According to LAK + Landauer transport, Al substituting for Si at the (101) twin boundary in C54 TiSi$_{2}$ (solute coverage 1.24 nm⁻², axes a < b < c) (remark: the same calculation in r2SCAN missed its lab check on pure metals' clean boundaries; may not be converged) has an additional specific resistance due to the solute of -0.004 fΩ m², an areal resistance of 0.961 fΩ m², a ⟨R⟩, average electron reflection probability of 38.3 % and an areal Landauer conductance of 0.3990 ×10¹⁵ S/m².

At the PBEsol + Landauer transport level, Si at the Σ5 (310)[001] symmetric tilt grain boundary in bcc W (interstitial segregant, 6.3 atoms/nm² of boundary) (remark: the same calculation in r2SCAN missed its lab check on pure metals' clean boundaries; the solute changed the boundary's structure; may not be converged) shows an additional specific resistance due to the solute of 0.43 fΩ m², an areal resistance of 1.46 fΩ m², a ⟨R⟩, average electron reflection probability of 58.1 % and an areal Landauer conductance of 0.3987 ×10¹⁵ S/m².

According to r²SCAN + Landauer transport, the fcc Ir Σ3(112)[1$\bar{1}$0] symmetric tilt GB with Zn solute (substitutional solute on the Ir site, 1.38 atoms nm⁻²) (remark: this method missed its lab check on pure metals' clean boundaries; may not be converged) has an additional specific resistance due to the solute of 0.105 fΩ m², an areal resistance of 0.679 fΩ m², a ⟨R⟩, average electron reflection probability of 57.5 % and an areal Landauer conductance of 0.8469 ×10¹⁵ S/m².

According to PBEsol + Landauer transport, copper at a coherent Σ3 (111)[1$\bar{1}$0] twin boundary in face-centered cubic aluminum (substitutional solute on the Al site, 7.24 atoms nm⁻²) (remark: the same calculation in r2SCAN missed its lab check on pure metals' clean boundaries; the solute hardly binds there; the solute's site lies off the boundary plane; may not be converged) has an additional specific resistance due to the solute of 0.1 fΩ m², an areal resistance of 0.231 fΩ m², a ⟨R⟩, average electron reflection probability of 25.4 % and an areal Landauer conductance of 1.097 ×10¹⁵ S/m².

According to PBEsol + Landauer transport, the fcc Cu Σ7(321)[$\bar{1}$11] symmetric tilt GB with N solute (interstitial segregant, 4.18 atoms/nm² of boundary) (remark: the same calculation in r2SCAN missed its lab check on pure metals' clean boundaries; may not be converged) has an additional specific resistance due to the solute of 0.689 fΩ m², an areal resistance of 0.844 fΩ m², a ⟨R⟩, average electron reflection probability of 49.1 % and an areal Landauer conductance of 0.5823 ×10¹⁵ S/m².

At the LAK + Landauer transport level, Ag at the Σ11 (332)[1-10] symmetric tilt grain boundary in bcc Mo (substituting for Mo, 1.07 solute atoms per nm²) (remark: the same calculation in r2SCAN missed its lab check on pure metals' clean boundaries; may not be converged) shows an additional specific resistance due to the solute of -0.058 fΩ m², an areal resistance of 0.899 fΩ m², a ⟨R⟩, average electron reflection probability of 51.0 % and an areal Landauer conductance of 0.5672 ×10¹⁵ S/m².

According to PBEsol + Landauer transport, Co substituting for Ni at the (101) twin boundary in MnP-type NiSi (0.99 solute atoms per nm²) (remark: the same calculation in r2SCAN missed its lab check on pure metals' clean boundaries; a lower structure may exist; the solute hardly binds there; the solute's site lies off the boundary plane; may not be converged) has an additional specific resistance due to the solute of 0.14 fΩ m², an areal resistance of 1.75 fΩ m², a ⟨R⟩, average electron reflection probability of 52.5 % and an areal Landauer conductance of 0.3006 ×10¹⁵ S/m².

At the LDA + Landauer transport level, Co substituting for Al at the Σ9 (221)[1-10] symmetric tilt grain boundary in CsCl-type NiAl (1.35 solute atoms per nm²) (remark: the same calculation in r2SCAN missed its lab check on pure metals' clean boundaries; a lower structure may exist; what a magnetic solute adds depends strongly on the functional; may not be converged) shows an additional specific resistance due to the solute of 0.1 fΩ m², an areal resistance of 1.14 fΩ m², a ⟨R⟩, average electron reflection probability of 54.9 % and an areal Landauer conductance of 0.4809 ×10¹⁵ S/m².

At the LAK + Landauer transport level, S substituting for Al at the Σ5 (310)[001] symmetric tilt grain boundary in θ-CuAl2 (solute coverage 2.2 atoms/nm²) (remark: the same calculation in r2SCAN missed its lab check on pure metals' clean boundaries; may include another fault beside the boundary; may not be converged) shows an additional specific resistance due to the solute of 0.356 fΩ m², an areal resistance of 0.880 fΩ m², a ⟨R⟩, average electron reflection probability of 44.4 % and an areal Landauer conductance of 0.5047 ×10¹⁵ S/m².

At the r²SCAN + Landauer transport level, nitrogen at the (001) twist boundary (Σ5) of fcc rhodium (interstitial segregant, 2.77 atoms/nm² of boundary) (remark: this method missed its lab check on pure metals' clean boundaries; may not be converged) shows an additional specific resistance due to the solute of 0.010 fΩ m² and an areal resistance of 0.409 fΩ m².

According to PBEsol + Landauer transport, substitutional Ru on the Sc sublattice at the Σ11 (113)[1$\bar{1}$0] symmetric tilt boundary in L12 Al$_{3}$Sc (solute coverage 0.9 atoms/nm²) (remark: the same calculation in r2SCAN missed its lab check on pure metals' clean boundaries; may not be converged) has an additional specific resistance due to the solute of 0.010 fΩ m², an areal resistance of 1.72 fΩ m², a ⟨R⟩, average electron reflection probability of 49.8 % and an areal Landauer conductance of 0.2886 ×10¹⁵ S/m².